First-principles data

formula, space group, system, theory, remark, surface energy [J m-2], expt.
GaLa3(111) surface, Pm-3m, 14.3 Å thin film, GGA-PBE, -, 0.7, -
AlGaTlP3(010) surface, Imm2, 6.0 Å thin film, DFT-LDA, doubtful: it includes the strain energy of another functional's geometry, 0.9, -
Cd5Se2Te3(100) surface, I-4m2, 4.5 Å thin film, PET-OMAD-S (machine-learned potential), -, 0.2, -
B1 YS(001) surface, -, 16.6 Å thin film, r2SCAN+rVV10, doubtful: it includes the strain energy of another functional's geometry, 0.8, -
SiGeO4(100) surface, Cmmm, 9.2 Å thin film, PW91, doubtful: it includes the strain energy of another functional's geometry, 1.1, -
CuAlTe2, R-3m, "(11-20) surface, 8.0 Å film", GGA-PBEsol, doubtful: it includes the strain energy of another functional's geometry, 0.5, -
Na4H3F(110) surface, P4/mmm, 12.0 Å thin film, DFT-LDA, doubtful: it includes the strain energy of another functional's geometry, 0.4, -
NbTa2C3(001) surface, Immm, 9.5 Å thin film, PET-OMAD-S (machine-learned potential), -, 3.5, -
Ga2In3PAs4(100) surface, Imm2, 8.4 Å thin film, DFT-LDA, doubtful: it includes the strain energy of another functional's geometry, 0.7, -
AlGaTa2(110) surface, Pmmm, 9.3 Å thin film, GGA-PBEsol, -, 1.9, -
anatase TiO2(110) surface, I4_1/amd, 4.0 Å thin film, LDA+U, doubtful: it includes the strain energy of another functional's geometry, 2.0, "TiO2 (anatase, I41/amd): mean surface energy 0.7 J/m²"
CuPt-ordered Ga2PAs, R3m, "(11-20) surface, 4.0 Å film", DFT-LDA, doubtful: it includes the strain energy of another functional's geometry, 0.8, -
CdAgLi2(110) surface, F-43m, 4.6 Å thin film, GGA-PBEsol, -, 0.8, -
Zn3Mg2S5(11-20) surface, R3m, 5.8 Å thin film, PET-MAD-S 1.6 (machine-learned potential), -, 0.6, -
LaNaOSe(11-20) surface, R3m, 10.0 Å thin film, GGA-PBE, -, 0.4, -
ZnSnSi2O6(001) surface, C2/c, 7.7 Å thin film, r²SCAN, -, 0.8, -
α-GaLiO2(11-20) surface, -, 5.8 Å thin film, GGA-PBE, doubtful: it includes the strain energy of another functional's geometry, 1.4, -
PtSeTe(11-20) surface, P3m1, 5.9 Å thin film, GGA-PBE, doubtful: it includes the strain energy of another functional's geometry, 0.7, -
Si2CN4(100) surface, Aea2, 5.5 Å thin film, GGA-PBE, -, 1.2, -
Ga3PSb2, I-4m2, "(100) surface, 4.2 Å film", PBEsol+D3, doubtful: it includes the strain energy of another functional's geometry, 0.6, -
HfSiC2(11-20) surface, P3m1, 6.6 Å thin film, GGA-PBEsol, -, 1.7, -
CuPt-ordered AlGaAs2(11-20) surface, R3m, 4.0 Å thin film, GGA-PBE, doubtful: it includes the strain energy of another functional's geometry, 0.5, -
ScInAl2N4, R-3m, "(11-20) surface, 6.2 Å film", LAK, doubtful: it includes the strain energy of another functional's geometry, 2.1, -
Sr2N, R-3m, "(11-20) surface, 9.5 Å film", r2SCAN+D3(BJ), doubtful: it includes the strain energy of another functional's geometry, 0.8, -